According to DFT (PBEsol), the band of the rock of CH3 bonded to Si (mixed with the motion of the slab's own bonds; the higher in wavenumber of 2 such; 10 modes per cell) on amorphous SiO2 with 4.1 Si-CH3 per nm² (supercell cross-section 1.5 nm²) (remark: such values missed their lab check in r2SCAN+rVV10; one small patch, and a learned potential made the glass; less sure, as it couples to atoms that were held) has an intensity-weighted mean harmonic frequency of 786 cm^-1.